First-principles data

Calculations on hydrogen–vacancy complex (one H in V_O) in amorphous InGaZnO4 quenched at a rate of 3 K ps⁻¹ (charge 0, with H bonded to Zn at 1.70 Å, In at 1.82 Å, and 2.44 Å from the nearest O) with DFT-r2SCAN (remark: a learned potential made the glass) yield a Bader charge on H of -0.44 e.

With r2SCAN+rVV10, we obtain for the etch step (*N)2(*NH)Si(NH2) + HF(g) + NH3(g) → (*N)2SiF(NH2)···*NH2 + NH3(g) (HF adding across the Si-N back bond (to *NH), with NH3 as the proton's relay) on β-Si3N4(0001) with 6.0 × 10^14 cm⁻² NH2 and 6.0 × 10^14 cm⁻² NH (1.50 nm² cell) a new silicon–fluorine bond length in the product of 1.75 Å and a new nitrogen–hydrogen bond length in the product of 1.04 Å.

With r2SCAN+rVV10, we obtain for a single Ru adatom on Ta(110) with Mo in a quarter of its top layer (remark: the added element's arrangement is assumed) a nearest Ta neighbor distance in the transition-state geometry of the most favorable hop of 2.34 Å, an adatom height at the transition state of the easiest hop, relative to the clean surface's outermost atom of 1.77 Å, a Bader charge at the saddle point for the most favorable hop of -0.83 e and a magnitude of the adatom's Hirshfeld spin moment at the transition state of the lowest-barrier hop of 0.00 Bohr magnetons.

Calculations on L1₂-ordered AgPt3 (averaged over orientations, single crystal with fully diffuse surfaces) with r2SCAN + SOC + a Boltzmann size-effect model (remark: not checked against measurements; its bulk resistivity comes from a calculation that missed its lab check) yield a film resistivity ρ at t = 5 nm, T = 295 K of 21.8 micro-ohm cm, a film resistivity ρ at t = 10 nm, T = 295 K of 17.8 micro-ohm cm, a film resistivity ρ at t = 20 nm, T = 295 K of 15.6 micro-ohm cm and a film resistivity ρ at t = 50 nm, T = 295 K of 14.4 micro-ohm cm.

Calculations on the loss of one H atom from adsorbed CH3NC to the Mo(110) surface, leaving CH2NC* and H* with rev-vdW-DF2 (remark: this method missed its lab check) yield an energy barrier for the surface reaction from the adsorbed initial state of 0.94 eV.

With ωB97M-V//ωB97X-D3(BJ), we obtain for the gas-phase dissociative ionization e⁻ + SnMe3(NHtBu) → SnMe2(NHtBu)⁺ + CH3 + 2 e⁻ (remark: not checked against measurements) a thermochemical threshold at 0 K of 8.84 eV.

Calculations on an O atom (bonded to 1 Ga and 2 Zn; 3.42 Å from the defect) at an O vacancy holding one H (charge -1; as H on metal; the missing O was bonded to 2 Ga and 2 Zn; nearest metals Ga at 1.5 Å, Ga at 1.6 Å, Zn at 1.9 Å, Zn at 2.4 Å and Zn at 2.9 Å) in amorphous Ga-Zn mixed oxide with a molar Ga-to-Zn ratio of 1:1 with HSE06 on r2SCAN geometries (remark: such values missed their lab check; a learned potential made the glass; metals trap two of the electrons, and in HSE06 such forms are almost never as stable as charge +1) yield a C_Q(¹⁷O) of -3.82 MHz.

With scalar-relativistic r2SCAN, we obtain for an isolated pair of neutral Sc and Bi atoms (lowest electronic state found, relative to the separate atoms) (remark: not checked against measurements; lacks spin-orbit coupling, which matters here) an interatomic potential at 1.1 Å of 136.0 eV, an interatomic potential at 1.2 Å of 92.89 eV, an interatomic potential at 1.3 Å of 63.58 eV, an interatomic potential at 1.4 Å of 42.99 eV, an interatomic potential at 1.5 Å of 29.07 eV and an interatomic potential at 1.6 Å of 19.66 eV.